- monolayer NbOBr2 (NbOI2 type), at +4% strain along the metal-oxygen chain axis with the other axis held, relaxed from a polar start: r2SCAN meta-GGA (remark: not checked against measurements) 2D stress along the metal-oxygen chain axis (positive if tensile) 2.83 N/m, 2D stress along the halogen-bridged axis (positive if tensile) 0.21 N/m
- dissociation of adsorbed AlHCl2 into AlHCl* and Cl* on Al-terminated θ-CuAl2(001): r²SCAN+rVV10//rev-vdW-DF2 (remark: the same calculation in rev-vdW-DF2 missed its lab check) intrinsic activation energy of the surface step, from the adsorbed reactant 0.38 eV, transition-state energy relative to the gas-phase reactant -1.53 eV